Crystal	Symmetry	System	Theory	Electronic DOS in a window of about ±0.4 eV centered on the Fermi energy [states/eV per atom]
NbRu₃Ge₂	P4/mmm	neutral ruthenium vacancy (VRu) (13-fold site), 24-atom host supercell	DFT-HSE06	0.480